formula; space group; case; functional; remark; defect formation energy [eV]
Pb3SnTi2O9; P1; neutral Vac_Pb (3-fold site), 45-atom supercell, referenced to the pure elements; DFT-LDA; doubtful: it relaxed to a cell whose proportions differ from the given one's by over 8%; 4.38
MoSi2C3; P3m1; neutral Cu_i, 24-atom supercell, referenced to the pure elements; GGA-PBEsol; doubtful: it includes the strain energy of another functional's geometry; 2.75
ordered ZnS0.5Se0.5; P3m1; neutral Vac_Zn (next to 1 S and 3 Se), 36-atom supercell, referenced to the pure elements; GGA-PBE; -; 3.21
SnSi7; P-4m2; neutral Sn-on-Si antisite (site 2 of 4), 32-atom cell, Si-rich; GGA-PBE; -; -0.11
ZrTiSi4; F222; neutral Zr vacancy, 36-atom cell, from the pure elements; optB88-vdW; doubtful: it includes the strain energy of another functional's geometry; 3.48
CuZnO2; P3m1; neutral Vac_Cu, 36-atom supercell, referenced to the pure elements; GGA-PBEsol; doubtful: it includes the strain energy of another functional's geometry; 1.86
ordered Ge0.3Si0.7; Cm; neutral Vac_Si (site 2 of 7), silicon-rich, 30 atoms/cell; GGA-PBE; doubtful: it includes the strain energy of another functional's geometry; 1.97
Rb3Cr2Cl9; P63/mmc; neutral Cr interstitial, 28-atom cell, from the pure elements; GGA-PBEsol; -; 1.05
tungstenite (tungsten disulfide); P63/mmc; neutral W_S, sulfur-rich, 24 atoms/cell; DFT-LDA; doubtful: it includes the strain energy of another functional's geometry; 10.19
In2GaAlO4; P-3m1; neutral Al interstitial, 32-atom cell, from the pure elements; GGA-PBEsol; doubtful; 0.98
Li2PtH4; I4/mmm; neutral Vac_H, 28-atom supercell, referenced to the pure elements; r²SCAN; -; 1.47
Ga3Al3P5As; P1; neutral Vac_P (site 2 of 5), 24-atom supercell, referenced to the pure elements; GGA-PBE; -; 3.13
Nb2Mo2SSe7; P3m1; neutral Vac_Se (site 4 of 7), 36-atom supercell, referenced to the pure elements; SevenNet-l3i5 (machine-learned potential); doubtful: it includes the strain energy of another functional's geometry; 1.81
HfZrSi2O8; I-4m2; neutral Vac_Si (site 2 of 2), 36-atom supercell, referenced to the pure elements; GGA-PBEsol; doubtful: it includes the strain energy of another functional's geometry; 15.28
L12 HfRh3; -; neutral Vac_Rh, hafnium-rich, 32 atoms/cell; PET-OMAD-S (machine-learned potential); -; 1.19
chromium oxybromide (CrOBr); Pmmn; neutral Vac_O, 24-atom supercell, referenced to the pure elements; rev-vdW-DF2; -; 4.94
Cu2InAlSe4; I-4; neutral Vac_Cu (site 2 of 2), 32-atom supercell, referenced to the pure elements; DFT-LDA; doubtful: it includes the strain energy of another functional's geometry; 0.72
Hf2ZrS5Te; P3m1; neutral Zr vacancy, 36-atom cell, from the pure elements; PBE+D3(BJ); doubtful; 8.58
YCI; -; neutral Vac_Y in a sheet, 24-atom supercell, referenced to the pure elements; DFT-LDA; -; 5.07
CaTiB4C4; P4/m; neutral B-on-C antisite, 40-atom cell, from the pure elements; GGA-PBEsol; -; 1.05
Hf2ZrTi2N5; C2/m; neutral Vac_N (next to 3 Hf, 2 Ti and 1 Zr), 30-atom supercell, referenced to the pure elements; r2SCAN+SOC; doubtful: it includes the strain energy of another functional's geometry; 3.53
Ge2Si; P3m1; neutral Vac_Si (site 1 of 2), germanium-rich, 24 atoms/cell; SevenNet-l3i5 (machine-learned potential); -; 1.82
HfZrTiSe6; P3m1; neutral Se vacancy (site 6 of 6), 36-atom cell, from the pure elements; PET-OMat-S (machine-learned potential); doubtful: it includes the strain energy of another functional's geometry; 2.05
rhombohedral Sb; R-3m; neutral Sb interstitial, 32-atom cell, from the pure elements; vdW-DF; doubtful: it includes the strain energy of another functional's geometry; 4.61